Simulation summary

* RhCo (P-6m2), +2% biaxial strain in the (0001) plane: DFT-PBEsol lowest optical-branch frequency at the BZ center (negative for an imaginary mode) 160.6 cm^-1
* InBN₂ (P3m1, No. 156): DFT (LDA) lowest optical-branch frequency at the BZ center (negative for an imaginary mode) 190.2 cm^-1
* LaZn₂SnAs (P4/nmm, No. 129): PET-OMat-S (machine-learned potential) lowest optical-branch frequency at the BZ center (negative for an imaginary mode) 25.57 cm^-1
* ferroselite (FeSe₂), +1.5% uniaxial strain along [001]: DFT-PBE (remark: doubtful) lowest optical-branch frequency at the BZ center (negative for an imaginary mode) 144.8 cm^-1